Simulation summary

compound  symmetry  theory  result
MnCo5Zn6  Cmmm  PET-OMat-S (machine-learned potential)  bulk modulus K 146 GPa
CaLa2CoO6  R-3  r2SCAN  volume 12.7 Å³/atom